DFT (PBEsol) run on Mn6In2CN in P4/mmm finished: heat of formation = -0.15 eV/atom
r2SCAN+D3(BJ) run on SiO2 in I41/amd (remark: doubtful: it includes the strain energy of another functional's geometry) finished: heat of formation = -2.89 eV/atom; vs observed: SiO2 (α quartz, P3121): formation enthalpy -910 kJ/mol, or -3.14 eV/atom (298 K)